DFT results

When Be4Te3O (space group P-43m, no. 215) is calculated with r2SCAN+D3(BJ) (remark: doubtful: it includes the strain energy of another functional's geometry), the energy of mixing from BeTe and BeO in the F-43m structure is 420.5 meV/atom.